Calculated properties

Cu$_6$Br$_5$Cl (space group #157)
functional: GFN1-xTB (tight binding)
hole effective mass (harmonic mean over directions): 2.372 m₀
Voigt–Reuss–Hill shear modulus: 11.75 GPa
Hill-averaged Young's modulus: 32.78 GPa
highest Gamma-point phonon wavenumber of the calculated cell: 240.3 cm-1
energy of mixing ΔE$_{mix}$ (reference states: CuCl and CuBr, both in space group P63mc): -2.162 meV/atom
Poisson's ratio (Voigt–Reuss–Hill average): 0.395

TaWN2 (space group P-6m2), (11-20) surface, 5.8 Å film
functional: DFT-LDA
computed band gap: 0.0 eV

AgO$_4$I (space group #121), (110)-oriented surface, 14.7 Å thick film
functional: HSE06@PBE
computed band gap: 2.0 eV
measured: bulk AgO4I (I41/a): band gap 1.69 eV (direct)

InLiO (space group P4/mmm), (110) surface, 10.7 Å film
functional: DFT (PBEsol)
remark: doubtful: it includes the strain energy of another functional's geometry
specific surface energy: 0.5 J m⁻²